{"formula": "Ga₂NAs", "sg": "Pmn2₁, orthorhombic", "xc": "PBEsol", "volume per atom [Å^3/atom]": 16.2}